## PbN₃I [P2₁/m]
DFT-r2SCAN results
median energy of the optical transitions: 4.919 eV

## LaAgSbF [P4/nmm], -1% uniaxial strain along [001]
HSEsol results
remark: doubtful: the gap is so narrow that the bands may be crossed or inverted
calculated smallest direct gap: 0.201 eV

## HfZrB₄ [P6/mmm]
DFT-r2SCAN results
lattice constant a: 3.151 Å
lattice constant c: 7.034 Å
density: 8.591 g/cm³
mean distance to the nearest neighbour: 2.056 Å
shortest distance from B to its first shell of neighbours: 1.819 Å
longest distance from B to its first shell of neighbours: 1.819 Å

## Mn₂Mo [P6₃/mmc]
SevenNet-0 (machine-learned potential) results
volume: 12 Å³ per atom